Calculated properties

PBEsol ΔSCF on r2SCAN+rVV10 geometries gives a surface Ni atom (bonded to 4 Si, and to Cl of the adsorbate; 0.1 Å above the adsorbate-free surface's top heavy atom) beside intact adsorbed SiCl2 on bare NiSi(010), in the setting Pnma, whose b is the shortest axis (coverage 0.89 per nm²) (remark: its lab check passed, but had no case like this; the thin slab distorts; the surface is metastable, as it has a lower form; its calibration, in a metal, may not carry over; at best metastable, as a reacted form is lower) a binding energy of the Ni 2p3/2 photoemission line (zero at the Fermi level, calibrated using one measured line) of 852.79 eV.